Calculations on γ-Ge3N4 (Fd-3m, no. 227) with DFT-PBEsol yield an average volume per atom of 10.0 Å³ per atom.

With DFT-PBEsol, we obtain for hexagonal SrGa2 (P6/mmm, no. 191) an average volume per atom of 25.0 Å³ per atom.

Calculations on Mo2GaC MAX phase (P63/mmc) (-2.4% biaxial strain in the (11-20) plane) with PET-OMat-S (machine-learned potential) yield an average volume per atom of 13.1 Å³ per atom.

With DFT (LDA), we obtain for Cu2ScAlO4 (P-3m1) a calculated minimum direct energy gap of 2.147 eV.